Simulation summary

r2SCAN gives Bi solute in NbAl<sub>3</sub> (space group No. 139) (chemical potentials bounded by the elemental phases or spontaneous vacancy formation, competing compounds not considered) (remark: this method missed its lab check) an equilibrium activation energy of diffusion by Al vacancies, from its most stable site (Nb-rich) of 2.10 eV and an equilibrium activation energy of diffusion by Al vacancies, from its most stable site (Al-rich) of 2.74 eV.